When YZnNS (R-3m) is calculated with r2SCAN+D3(BJ), the electron band mass is 0.25 m₀.